Computed values

1. substitutional Ti on the Al sublattice at the Σ11 (113)[1-10] symmetric tilt boundary in L12 Al3Sc, 0.9 solute atoms/nm²: DFT (r2SCAN) minimum Ti–Al separation 2.91 Å, minimum Ti–Sc separation 2.93 Å, Ti solute Bader net charge 0.60 e, normal expansion relative to the clean grain boundary 0.03 Å